Calculated properties

* ScBO3 (C2/c), (30-1) surface: r²SCAN surface energy 0.94 J/m²
* Zn7Sn(SH)8Cl8 (110) surface (P1): r²SCAN surface energy 0.19 J/m²